K4Sn3Se8 [Ccce]; r2SCAN+rVV10; calculated E_g (direct) 1.88 eV
BaAl4S7 [Pmn21]; r2SCAN; net spin moment 0.0 μB/atom
Mg2HgS3 [Cmc21]; HSE06; calculated E_g (direct) 3.02 eV
Sc3Fe8Al [P3m1]; r2SCAN; net spin moment 0.0 μB/atom